Calculated properties

Within PET-OMat-S (machine-learned potential), ScPd2Zn (P4/mmm) is found to have a ΔH_f of -0.72 eV/atom.
Co2Al2Si (P-3m1) (-2% uniaxial strain along [0001]) was studied in r2SCAN meta-GGA (remark: without LO-TO splitting), where its top zone-centre optical mode equals 424 1/cm.
Within DFT (PBEsol), ordered Cd₀.₂₅Zn₀.₇₅Te₀.₂₅S₀.₇₅ (Amm2) (remark: doubtful: the gap is so narrow that the bands may be crossed or inverted) is found to have a calculated band gap of 0.05 eV.
BiPd₄Sn (F4̄3m) (constrained to the Ag₄SnBi lattice) was studied in PET-MAD-S 1.6 (machine-learned potential), where its frequency of the lowest Γ-point optical mode (negative values denote imaginary frequencies) equals -76.38 1/cm.
Ag₅Sr (P6/mmm) (ε_biax = +3% in the (112̄0) plane) was studied in DFT-LDA (remark: without LO-TO splitting), where its top zone-centre optical mode equals 233 1/cm.
BiPtTe (Pmn2₁) (constrained to the PtSbTe lattice) was studied in r2SCAN meta-GGA, where its frequency of the lowest Γ-point optical mode (negative values denote imaginary frequencies) equals 54.34 1/cm.
Within PET-MAD-S 1.6 (machine-learned potential), YAgTeSe (Cmm2) is found to have a ΔH_f of -1.27 eV/atom.
Within DFT (PBEsol), Al₄P₃Sb₂Sc (P1) is found to have a V/N of 24.4 Å^3/atom.
Within HSE06 hybrid DFT, AsClI₂MgZn₂ (Pm) is found to have a calculated band gap of 2.57 eV.
Within DFT (PBEsol), Hg₂Mg₂Te₇Zn₃ (R3m) is found to have a calculated minimum direct energy gap of 0.385 eV.
Within r2SCAN meta-GGA, Cu₂GeMgTe₄ (I4̄2m) (ε_biax = +3% in the (001) plane) is found to have a perpendicular strain ε_⊥ along the (001) normal of -3.682 %.
ordered NbMo₀.₅W₀.₅ (Ama2) was studied in vdW-DF3-opt2, where its V/N equals 16.9 Å^3/atom.
BaIr (R3̄m) (pressure: 6 GPa) was studied in HSE06 hybrid DFT, where its V/N equals 26.3 Å^3/atom.
Within PET-MAD-S 1.6 (machine-learned potential), In₂Rh (Fm3̄m) is found to have a V/N of 21.1 Å^3/atom.
Within MS1, Br₄Na₂Sn (Cmmm) is found to have a V/N of 31.9 Å^3/atom.
Within r2SCAN meta-GGA, CuMo₂Rh (Pmm2) is found to have a mean density of states in a window of roughly ±0.2 eV centred on E_F of 0.689 states/eV per atom, a mean carrier speed at the Fermi energy of 4.087 10⁵ m/s, a direction-averaged Drude plasma frequency of 5.341 eV and a ρ × λ (directional average) of 8.589 10⁻¹⁶ Ω m².